crystal, case, theory, remark, result
(101) face of alpha-cristobalite SiO2 carrying 4.9 hydroxyls per square nanometre as single silanols, "surface O atom (bonded to Si, and to Hf of the adsorbate; 0.3 Å below the adsorbate-free surface's top heavy atom) beside the adsorbed product of the step O-HfCl3* + H2 → O-HfHCl2* + HCl (earlier: HfCl4 binds at O-H and loses Cl as HCl), coverage 0.61 per nm²", r2SCAN ΔSCF on r2SCAN+rVV10 geometries, "its lab check passed, but had no case like this; the product may have lower forms", binding energy Eb of the oxygen 1s level with respect to the vacuum level of the surface without adsorbates (calibrated to one measured line) 537.26 eV; O 1s BE shift from the substrate signal -0.72 eV; ΔBE_initial(O 1s) vs. substrate peak -0.12 eV; relaxation contribution to the O 1s chemical shift with respect to the substrate peak -0.60 eV
"hydroxylated monoclinic HfO2(-111), with 2.3 terminal OH and 2.3 bridging OH per nm²", "O atom (bonded to S, and to Hf of the surface; one of 2 alike) of intact adsorbed MeSO3H, coverage 0.76 per nm²", HSE06 ΔSCF on r2SCAN+rVV10 geometries, "its lab check passed, but had no case like this; at best metastable, as a reacted form is lower", binding energy Eb of the oxygen 1s level with respect to the vacuum level of the surface without adsorbates (calibrated to one measured line) 538.47 eV; O 1s BE shift from the substrate signal 3.28 eV